{"compound": "monoclinic AuPd8Sb2", "space_group": "Cm, monoclinic", "method": "DFT (r2SCAN)", "principal EFG component V_zz at the Au site [×10²¹ V/m²]": 10.2, "Au quadrupolar asymmetry parameter η_Q": 0.39, "Au NQCC (absolute value) [MHz]": 134, "highest nuclear quadrupole resonance frequency of gold [MHz]": 68.9}
{"compound": "trigonal AuBaSr", "space_group": "P3m1, trigonal", "method": "r²SCAN+rVV10", "principal EFG component V_zz at the Au site [×10²¹ V/m²]": 2.17, "Au quadrupolar asymmetry parameter η_Q": 0.00, "Au NQCC (absolute value) [MHz]": 28.6, "highest nuclear quadrupole resonance frequency of gold [MHz]": 14.3}
{"compound": "tetragonal GeIrRhTi", "space_group": "I-4m2, tetragonal", "method": "DFT (r2SCAN)", "principal EFG component V_zz at the Rh site [×10²¹ V/m²]": -0.92}
{"compound": "monoclinic Au2Ga5Mg12", "space_group": "C2/m, monoclinic", "method": "DFT (r2SCAN)", "principal EFG component V_zz at the Au site [×10²¹ V/m²]": -1.67, "Au quadrupolar asymmetry parameter η_Q": 0.06, "Au NQCC (absolute value) [MHz]": 22.1, "highest nuclear quadrupole resonance frequency of gold [MHz]": 11.1}
{"compound": "trigonal Cl6HgPuTl", "space_group": "P-31c, trigonal", "method": "r²SCAN+U", "principal EFG component V_zz at the Hg site [×10²¹ V/m²]": -0.78, "Hg quadrupolar asymmetry parameter η_Q": 0.29, "Hg NQCC (absolute value) [MHz]": 7.31, "highest nuclear quadrupole resonance frequency of mercury [MHz]": 3.71}
{"compound": "monoclinic Ag2AuBa8Ir", "space_group": "P2/m, monoclinic", "method": "DFT (r2SCAN)", "principal EFG component V_zz at the Au site [×10²¹ V/m²]": -7.18, "Au quadrupolar asymmetry parameter η_Q": 0.96, "Au NQCC (absolute value) [MHz]": 95.0, "highest nuclear quadrupole resonance frequency of gold [MHz]": 54.2}
{"compound": "hexagonal Na4Pt3", "space_group": "P6/mmm, hexagonal", "method": "DFT (r2SCAN)", "principal EFG component V_zz at the Pt site [×10²¹ V/m²]": -18.2, "Pt quadrupolar asymmetry parameter η_Q": 0.15}
{"compound": "tetragonal Au2MgSiSr", "space_group": "I-4m2, tetragonal", "method": "DFT (r2SCAN)", "principal EFG component V_zz at the Au site [×10²¹ V/m²]": 28.8, "Au quadrupolar asymmetry parameter η_Q": 0.35, "Au NQCC (absolute value) [MHz]": 381, "highest nuclear quadrupole resonance frequency of gold [MHz]": 194}
{"compound": "tetragonal Au2RhSc", "space_group": "I4/mmm, tetragonal", "method": "DFT (r2SCAN)", "principal EFG component V_zz at the Au site [×10²¹ V/m²]": 3.60, "Au quadrupolar asymmetry parameter η_Q": 0.00, "Au NQCC (absolute value) [MHz]": 47.6, "highest nuclear quadrupole resonance frequency of gold [MHz]": 23.8}
{"compound": "monoclinic AuRb3Te", "space_group": "P21/m, monoclinic", "method": "r²SCAN+rVV10", "principal EFG component V_zz at the Au site [×10²¹ V/m²]": -24.3, "Au quadrupolar asymmetry parameter η_Q": 0.83, "Au NQCC (absolute value) [MHz]": 321, "highest nuclear quadrupole resonance frequency of gold [MHz]": 178}
{"compound": "tetragonal Pt4YZn8", "space_group": "I4/mmm, tetragonal", "method": "DFT (r2SCAN)", "principal EFG component V_zz at the Pt site [×10²¹ V/m²]": -17.3, "Pt quadrupolar asymmetry parameter η_Q": 0.60}
{"compound": "orthorhombic Au2Cs2GeS4", "space_group": "Fddd, orthorhombic", "method": "r²SCAN+rVV10", "principal EFG component V_zz at the Au site [×10²¹ V/m²]": -52.6, "Au quadrupolar asymmetry parameter η_Q": 0.39}
{"compound": "Ba5MgAg2", "space_group": "I4/mcm", "method": "DFT (r2SCAN)", "principal EFG component V_zz at the Mg site [×10²¹ V/m²]": -0.46, "Mg NQCC (absolute value) [MHz]": 2.19, "highest nuclear quadrupole resonance frequency of magnesium [MHz]": 0.658, "principal EFG component V_zz at the Ag site [×10²¹ V/m²]": -4.87, "Ag quadrupolar asymmetry parameter η_Q": 0.81}
{"compound": "tetragonal Mg3PtRh2", "space_group": "P4/mmm, tetragonal", "method": "DFT (r2SCAN)", "principal EFG component V_zz at the Pt site [×10²¹ V/m²]": -7.34, "Pt quadrupolar asymmetry parameter η_Q": 0.00}
{"compound": "tetragonal As2Cd2CeLaO2", "space_group": "P4mm, tetragonal", "method": "DFT (r2SCAN)", "principal EFG component V_zz at the La site [×10²¹ V/m²]": 12.3, "La quadrupolar asymmetry parameter η_Q": 0.06, "La NQCC (absolute value) [MHz]": 61.1, "highest nuclear quadrupole resonance frequency of lanthanum [MHz]": 13.1, "principal EFG component V_zz at the Cd site [×10²¹ V/m²]": -2.28, "Cd quadrupolar asymmetry parameter η_Q": 0.36}
{"compound": "BiAuSe", "space_group": "P3m1", "method": "r²SCAN+rVV10", "principal EFG component V_zz at the Au site [×10²¹ V/m²]": -2.21, "Au quadrupolar asymmetry parameter η_Q": 0.00}
{"compound": "orthorhombic CaCuIr", "space_group": "Imma, orthorhombic", "method": "DFT (r2SCAN)", "principal EFG component V_zz at the Ir site [×10²¹ V/m²]": -20.4, "Ir quadrupolar asymmetry parameter η_Q": 0.04}
{"compound": "monoclinic F5IrSr", "space_group": "C2/c, monoclinic", "method": "DFT (r2SCAN)", "principal EFG component V_zz at the Ir site [×10²¹ V/m²]": -24.5, "Ir quadrupolar asymmetry parameter η_Q": 0.92}
{"compound": "tetragonal Ba2IrO4", "space_group": "I41/acd, tetragonal", "method": "DFT (r2SCAN)", "principal EFG component V_zz at the Ir site [×10²¹ V/m²]": -12.4, "Ir quadrupolar asymmetry parameter η_Q": 0.00}
{"compound": "LaTi2Pt2", "space_group": "I4/mmm", "method": "DFT (r2SCAN)", "principal EFG component V_zz at the Pt site [×10²¹ V/m²]": -16.9, "Pt quadrupolar asymmetry parameter η_Q": 0.00}
{"compound": "tetragonal Br5Hg2Nb", "space_group": "I4mm, tetragonal", "method": "r²SCAN+rVV10", "principal EFG component V_zz at the Hg site [×10²¹ V/m²]": -23.9, "Hg quadrupolar asymmetry parameter η_Q": 0.41, "Hg NQCC (absolute value) [MHz]": 224, "highest nuclear quadrupole resonance frequency of mercury [MHz]": 115}
{"compound": "monoclinic Fe3PtSb8", "space_group": "P2/m, monoclinic", "method": "DFT (r2SCAN)", "principal EFG component V_zz at the Pt site [×10²¹ V/m²]": 13.6, "Pt quadrupolar asymmetry parameter η_Q": 0.40}
{"compound": "monoclinic CuIr2Zn", "space_group": "C2/m, monoclinic", "method": "DFT (r2SCAN)", "principal EFG component V_zz at the Ir site [×10²¹ V/m²]": 6.67, "Ir quadrupolar asymmetry parameter η_Q": 0.05, "Ir NQCC (absolute value) [MHz]": 132, "highest nuclear quadrupole resonance frequency of iridium [MHz]": 65.8}
{"compound": "CsAgOsBr6", "space_group": "P312", "method": "r²SCAN+rVV10", "principal EFG component V_zz at the Os site [×10²¹ V/m²]": -34.4, "Os quadrupolar asymmetry parameter η_Q": 0.00, "Os NQCC (absolute value) [MHz]": 714, "highest nuclear quadrupole resonance frequency of osmium [MHz]": 357, "Br quadrupolar asymmetry parameter η_Q": 0.36}
{"compound": "monoclinic Ag2GeHgSe2Te2", "space_group": "C2, monoclinic", "method": "r²SCAN+rVV10", "principal EFG component V_zz at the Hg site [×10²¹ V/m²]": 21.4, "Hg quadrupolar asymmetry parameter η_Q": 0.79, "Hg NQCC (absolute value) [MHz]": 200, "highest nuclear quadrupole resonance frequency of mercury [MHz]": 110}
{"compound": "orthorhombic AgHg2NO5", "space_group": "Pnma, orthorhombic", "method": "r²SCAN+rVV10", "principal EFG component V_zz at the Hg site [×10²¹ V/m²]": -56.7, "Hg quadrupolar asymmetry parameter η_Q": 0.12, "Hg NQCC (absolute value) [MHz]": 530, "highest nuclear quadrupole resonance frequency of mercury [MHz]": 266}
{"compound": "Tl4Au6S5", "space_group": "P31m", "method": "r²SCAN+rVV10", "principal EFG component V_zz at the Au site [×10²¹ V/m²]": -51.0, "Au quadrupolar asymmetry parameter η_Q": 0.16, "Au NQCC (absolute value) [MHz]": 674, "highest nuclear quadrupole resonance frequency of gold [MHz]": 339}
{"compound": "orthorhombic AgBr5HgRb2", "space_group": "Cmc21, orthorhombic", "method": "r²SCAN+rVV10", "principal EFG component V_zz at the Hg site [×10²¹ V/m²]": -5.27, "Hg quadrupolar asymmetry parameter η_Q": 0.14, "Hg NQCC (absolute value) [MHz]": 49.3, "highest nuclear quadrupole resonance frequency of mercury [MHz]": 24.8}
{"compound": "hexagonal CeGeHIr", "space_group": "P-6m2, hexagonal", "method": "DFT (r2SCAN)", "principal EFG component V_zz at the Ir site [×10²¹ V/m²]": 27.9, "Ir quadrupolar asymmetry parameter η_Q": 0.00, "Ir NQCC (absolute value) [MHz]": 550, "highest nuclear quadrupole resonance frequency of iridium [MHz]": 275}
{"compound": "rhombohedral Ag3Pt", "space_group": "R-3m, rhombohedral", "method": "DFT (r2SCAN)", "principal EFG component V_zz at the Pt site [×10²¹ V/m²]": 0.76, "Pt quadrupolar asymmetry parameter η_Q": 0.00}
{"compound": "tetragonal Ge2IrMn2RhTi2", "space_group": "P-4m2, tetragonal", "method": "DFT (r2SCAN)", "principal EFG component V_zz at the Ir site [×10²¹ V/m²]": -0.47, "Ir quadrupolar asymmetry parameter η_Q": 0.00, "Ir NQCC (absolute value) [MHz]": 9.29, "highest nuclear quadrupole resonance frequency of iridium [MHz]": 4.64}
{"compound": "monoclinic InIrLa2Zn", "space_group": "P21/m, monoclinic", "method": "DFT (r2SCAN)", "principal EFG component V_zz at the Ir site [×10²¹ V/m²]": 27.7, "Ir quadrupolar asymmetry parameter η_Q": 0.85, "Ir NQCC (absolute value) [MHz]": 547, "highest nuclear quadrupole resonance frequency of iridium [MHz]": 304}